Q: What does GGA-PBE give for HfBe in Cmmm (remark: doubtful: it includes the strain energy of another functional's geometry)?
A: The alloy formation energy referenced to the P63/mmc phases of beryllium and hafnium is -83.85 meV atom⁻¹.